Computed values

NiPdSe2 (Pnnm) by vdW-DF-cx (remark: doubtful: it includes the strain energy of another functional's geometry) → energy of mixing ΔE$_{mix}$ (reference states: PdSe and NiSe, both in space group P63/mmc) 33.43 meV per atom